gas-phase reaction CoMe(CO)4 → Co(CO)4 + Me by ωB97M-V//PBE0-D3(BJ) (remark: unsure, as CCSD(T) disagrees) → reaction enthalpy for bond cleavage at 298 K 161.4 kJ mol⁻¹, G(products) − G(reactants) at 298 K and 1 bar 110 kJ mol⁻¹, G(products) − G(reactants) at 500 K and 1 bar 75 kJ mol⁻¹, G(products) − G(reactants) at 700 K and 1 bar 40 kJ mol⁻¹
single Ru adatom on a single pseudomorphic layer of Cu on Rh(111) by r2SCAN+rVV10 (remark: not checked against measurements; the adatom is metastable, as it's lower once it enters or rearranges the surface; it may sink or react before it hops; it's partly embedded in the top layer; functionals disagree on its spin; the slab's magnetism may be an artefact; the added element's arrangement is assumed) → surface migration energy by the hopping mechanism, easiest direction 0.191 eV, E_exch, barrier for swapping with a top-layer atom 0.148 eV
Cl2 adsorbed on bare TiN(100), coverage 0.86 per nm², reacted: split into 2 × Cl (on Ti), 1 Cl-Cl bond opened by r2SCAN+rVV10 → change in nonlocal dispersion energy on adsorption -0.22 eV
amorphous SiO2 with 4.1 OH/nm², band of the rock of CH3 bonded to Si (mixed with the symmetric Si-O stretch of O bonded to two Si; the 2nd highest in wavenumber of 3 such; 2 modes per cell) at the reacting site after the step O-H* + O-SiMe2(NMe2)* → (O)2SiMe2* + HNMe2 (earlier: SiMe2(NMe2)2 binds at O-H and loses NMe2 as HNMe2), cell area 1.5 nm² by r2SCAN+rVV10 (remark: such values missed their lab check in r2SCAN+rVV10; one small patch, and a learned potential made the glass; the product may have lower forms) → ω_harm (intensity-weighted mean) 764 cm-1, harmonic wavenumber after deuteration (H → D) 650 cm-1
lone H adatom on free-standing Cairo-pentagonal monolayer PdSe2 by HSE06 (remark: not checked against measurements) → binding energy of the free neutral atom to the sheet (positive if bound) 1.17 eV
LaPdTl (P-62m), cell and coordinates from the r²SCAN meta-GGA by r2SCAN + spin-orbit coupling + Boltzmann transport with a constant mean free path (remark: the same calculation in r2SCAN missed its lab check; so anisotropic that a polycrystal's value can lie far from the mean) → ordinary Hall coefficient for B ∥ a and ω_cτ ≪ 1 at 295 K (R_H < 0 for electrons) 0.889 ×10⁻¹⁰ m³/C, R_H (ordinary, B → 0, B ∥ c, T = 295 K, negative if electron-like) 14.6 ×10⁻¹⁰ m³/C, directionally averaged low-field Hall coefficient R_0 at T = 295 K 5.47 ×10⁻¹⁰ m³/C
gas-phase dissociative electron attachment e⁻ + Sn(OH)(OiPr) → Sn(OH)⁻ + OiPr by PBE0-D3(BJ)//ωB97X-D3(BJ) (remark: not checked against measurements) → thermochemical threshold at 0 K 2.54 eV
cleavage of free CF3CHO⁺ into CF2CHO and F with the charge retained on the F fragment, parent molecule: trifluoroacetaldehyde by ωB97M-V//ωB97X-D3(BJ) (remark: not checked against measurements) → reaction energy for dissociation at 0 K 11.22 eV
fcc Ir(111) / 7 atomic planes of N-terminated WC-type TaN(0001) / fcc Ir(111) junction, films in order from the bottom, supercell of 16/13/16 surface cells, strained ≤ 1.8% to match, close-packed rows of each film at 14° then 14° to those of the film below, lower and upper leads as twin variants by RPBE (remark: the same calculation in r2SCAN missed its lab check; an idealized interface) → interface work of adhesion, TaN/top Ir 1.42 J m-2
polar orthorhombic (Pca21) Hf0.5Zr0.5O2, (001) film at -3% biaxial strain, one quasi-random Hf16Zr16O64 cell, uniform polarization reversal through the tetragonal structure by r2SCAN (remark: not checked against measurements) → ferroelectric switching barrier 67.9 meV per formula unit, ½ΔP on switching, c-axis component 62.4 μC/cm2
polar orthorhombic (Pca21) HfO2 with Sn on 12.5% of the cation sites, stress-free, one quasi-random Hf28Sn4O64 cell, lowest unconstrained path found for polarization reversal in 32 formula units by HSE06 on r2SCAN+rVV10 geometries (remark: not checked against measurements; the saddle is unconfirmed) → ferroelectric switching barrier 3.9 meV per formula unit
copper (Fm-3m), Cl at a substitutional site (Cl_Cu) by r2SCAN (remark: not checked against measurements) → relative formation energy of Cl (most stable site = 0) 0.00 eV
monoclinic HfO2 (P21/c), La on Hf's site next to interstitial H, charge -1, spin 1/2, about C1 symmetry, nucleus: H with 1 O at 0.98 Å, 1 Hf at 2.37 Å and 1 La at 2.83 Å, part of the defect, 2.37 Å from the atom with the most spin by DD-PBE0 on HSE06 geometries (remark: this charge is never the stable one) → ¹H isotropic hyperfine coupling constant 6.64 MHz, electron–nuclear dipolar coupling A_dip of ¹H (A∥ = A_iso + 2A_dip) 2.19 MHz, N↑ − N↓ in the atom's Voronoi cell 0.012 electrons
one Au atom on unsupported monolayer h-BN with a four-atom pore (one B and its three neighbours missing) by RPBE on r2SCAN+rVV10 geometries (remark: not checked against measurements; leaving the opening costs more) → ΔE‡ for passage through the sheet, relative to the landing site 0.39 eV
amorphous In-Ga-Zn oxide (In:Ga:Zn = 2:3:1), O atom (bonded to 3 In; 3.58 Å from the defect) at interstitial H (charge -1; as a hydroxyl; nearest metals Ga at 2.4 Å, In at 2.6 Å, Ga at 2.6 Å, In at 3.0 Å and Zn at 3.1 Å) by r2SCAN (remark: such values missed their lab check; a learned potential made the glass; metals trap two of the electrons, and in HSE06 such forms are almost never as stable as charge +1) → C_Q (e²qQ/h) of ¹⁷O 3.47 MHz, asymmetry parameter η of the electric field gradient tensor 0.83
peroxide center from intrinsic hole trapping (q = +2) in amorphous indium-gallium-zinc oxide with a metal atom ratio of 3:2:1, on atoms up to a few Å from a valence-band-edge O atom initially bound to Zn at 1.90 Å and to In at 2.08 and 2.10 Å by DD-PBE0 (remark: a learned potential made the glass; not checked against measurements, and a related check on crystals missed; one site in one model) → E_CBM - E(+2/0) 1.77 eV, E(+2/0) - E_VBM 1.51 eV
surface reaction H2O(ads) + O(ads) → 2 OH(ads) on Al/Sc-terminated Al3Sc(111) by rev-vdW-DF2 (remark: this method missed its lab check) → activation barrier from reactants adsorbed at infinite separation 0.48 eV
(0001) face of 4H-SiC with one hydrogen atom bonded to every surface silicon atom, etch step (*C)3SiH + HF(g) + HF(g) → (*C)3SiF + HF(g) + H2(g) (HF replacing H, with a second HF as the proton's relay), 0.98 nm² surface cell by HSE06-D3(BJ)//r2SCAN+rVV10 (remark: not checked against measurements; on the hexagonally stacked one of this polytype's two terraces) → co-adsorption energy of the two reactant molecules (negative if bound) -0.46 eV, E_rxn (non-interacting products minus non-interacting reactants) -1.18 eV, final-state energy relative to the separated reactants (products still adsorbed) -1.47 eV, energy cost of releasing both volatile products from the surface into the gas phase 0.30 eV
LaF3 (0001) surface, reaction La* + F* + CH4(g) → La(CH3)* + HF(g) at a top La atom (originally bonded to 9 F), 1.33 nm² surface cell by rev-vdW-DF2//r2SCAN+rVV10 (remark: not checked against measurements) → reaction energy for uptake of the ligand 2.96 eV
rutile tin(IV) oxide, Ga substituting for Sn complexed with Ta substituting for Sn (Ga_Sn–Ta_Sn), charge 0, atom: Ta with 6 O at 1.93 to 2.06 Å, part of the defect by r2SCAN → ground-state Bader charge of Ta 2.98 e
amorphous Si3N4 film surface with NH2 and NH site densities of 4.3 and 4.3 nm⁻², respectively, bis(ethylcyclopentadienyl)ruthenium adsorbed on a full inhibitor layer of butyltrihydroxysilane (bound by Si(nBu)(OH)3 + NH2* → SiC4H11O3* + NH3; 3.4 per nm²), 1.16 nm² supercell by transition-state theory on HSE06-D3(BJ)//r2SCAN+rVV10 (remark: not checked against measurements; one patch of a glass that a learned potential made; the slab has a lower form; with estimated vibrations) → k_B T² d ln k_des/dT for molecular desorption at 250 °C 0.81 eV, log10 k_des (k_des in s⁻¹) for desorption of the intact molecule at 150 °C 8.6, log10 k_des (k_des in s⁻¹) for desorption of the intact molecule at 250 °C 10.4, log10 k_des (k_des in s⁻¹) for desorption of the intact molecule at 350 °C 11.7
F-43m GaAs containing 3.4×10²⁰ cm⁻³ of Be_Ga defects (1.56% of Ga sites), periodically repeated neutral dopants, lattice constants fixed at the undoped r2SCAN values, no SOC by LAK on r2SCAN geometries (remark: not checked against measurements) → impurity scattering potential for holes (rms matrix element times cell volume) at q = 0.48 Å⁻¹ and 0.20 eV from the valence band edge 23 eV Å³
amorphous InGaZnO4 of low density (5.53 g/cm³), O atom (bonded to 1 In, 1 Ga and 1 Zn; 2.82 Å from the defect) at an O vacancy (charge 0; the missing O was bonded to 2 In and 1 Zn; nearest metals In at 1.6 Å, In at 1.9 Å, Zn at 3.4 Å, Zn at 3.4 Å and Zn at 3.5 Å) by r2SCAN (remark: such values missed their lab check; a learned potential made the glass) → C_Q (e²qQ/h) of ¹⁷O 5.21 MHz, asymmetry parameter η of the electric field gradient tensor 0.46
gaseous SiOI, name: iodooxosilicon by ωB97M-V without VV10//ωB97X-D3(BJ) → μ 3.19 D
sphalerite zinc monoselenide, Sn substituting for Zn (Sn_Zn) by r2SCAN → nearest-neighbour distance d_NN of Sn (neighbour: Se), charge +2 2.54 Å, Sn dopant offset from the lattice site at q = +2 0.03 Å
bare Mo(110), O atom (in CO; bonded to C, and to 2 Mo of the surface) of the adsorbed product of the step CoCp(CO)2 → Co(C5H5)(CO)* + CO*, coverage 0.89 per nm² by r2SCAN+rVV10 (remark: the product may have lower forms) → bond length d(O-C) 1.28 Å, length of the shortest bond from oxygen to surface molybdenum 2.29 Å, longest O–Mo bond length to the surface 2.35 Å, height h above the top non-H atom of the adsorbate-free slab 1.9 Å
P on the W site at the (103)[010] symmetric tilt grain boundary in C11b WSi2, solute concentration at the boundary of 1 atom/1.00 nm² by r2SCAN (remark: not checked against measurements) → E_seg at the most stable segregation site, relative to a substitutional site in bulk WSi2 (negative if bound) -1.57 eV
amorphous organosilica (SiCOH) with a quarter of its siloxane linkages replaced by Si-CH2-Si (represented by Si32C16O48H32), reaction Si-C + HF → Si-F + H-C of one molecule with one Si-C bond, product geometry, one site chosen for a low TS energy (before reaction: bond length 1.85 Å, Si under attack bound to 2 O and 2 C, departing C bound to 2 H and 2 Si at 107°, 108° and 120° from the bond) by r2SCAN+rVV10 (remark: the glass is a bond-switching model) → separation between the Si under attack and the departing C 3.56 Å, d(Si–F) between the attacked atom and the F from the molecule 1.60 Å, distance between the F of the molecule and the transferred H 2.51 Å, distance d(C–H) between the leaving and transferred atoms 1.09 Å
bilayer of H-MoSTe (Te-Mo-S from the bottom) on MoSe2 sliding from AbA BaB to AbA CbC stacking, registry given bottom first, anions in caps, strained to a shared lattice constant a by rev-vdW-DF2 (remark: not checked against measurements) → a 3.317 Å, change in electrostatic potential difference across the slab (vacuum above minus vacuum below) 24.8 mV, half the magnitude of the change in 2D out-of-plane polarization on switching 0.110 pC/m
O_i at the asymmetric 77° GB (9 -5 -4 -3)/(-3 8 -5 -7), hcp Ru, stability rank 3 (of 116 sites, from the most stable down) by ML interatomic potential, 1.09 solute atoms per nm² of area by PBEsol + Landauer transport (remark: the same calculation in r2SCAN missed its lab check on pure metals' clean boundaries) → solute contribution to the specific grain boundary resistance 0.052 fΩ m², RA 0.758 fΩ m², mean probability of electron backscattering into the (9 -5 -4 -3) grain for incidence from that grain 52.8 %, mean probability of electron backscattering into the (-3 8 -5 -7) grain for incidence from that grain 56.3 %, area-normalised Landauer conductance, G/A 0.7197 ×10¹⁵ S/m²
In-Ga-Zn oxide (amorphous, 1:2:1 metal atomic ratio), O atom (neighbours Ga at 1.86 Å (which has 4 O), In at 2.13 Å (5 O), In at 2.23 Å (5 O), In at 2.31 Å (6 O); 2.62 Å from the defect) at an O vacancy (charge +2; the missing O was bonded to 1 In and 2 Ga; nearest metals Ga at 2.0 Å, In at 2.4 Å, Ga at 2.6 Å, Zn at 2.6 Å and In at 3.2 Å) by r2SCAN ΔSCF (remark: not checked against measurements; a learned potential made the glass; includes a lasting rearrangement of the glass; without the cell's charged background, about 0.2 eV higher per unit of positive charge) → O 1s core-level shift (CLS) from the mean O binding energy in the pristine film 0.21 eV
aqueous cleavage of the Si-N bond of Si(NH2)2F-NHSiH3 (a cluster model of silicon nitride) by water (helped by NH4⁺), extra explicit waters: 3, etchant: 1 M, mechanism: associative by ωB97M-V/SMD//B3LYP-D4 (remark: this method missed its lab check; ωB97M-V's Si-N barriers are far below those from measured etch rates) → gas-phase electronic component of the free-energy barrier at 25 °C -46.2 kJ mol⁻¹, solvation contribution to the Gibbs free energy of activation (implicit solvent, 25 °C) 25.1 kJ mol⁻¹, ΔZPVE term in ΔG‡ (25 °C) 6.9 kJ mol⁻¹, thermal enthalpy part of the Gibbs energy barrier at 25 °C -5.8 kJ mol⁻¹, entropic barrier −TΔS‡ at 25 °C 65.8 kJ mol⁻¹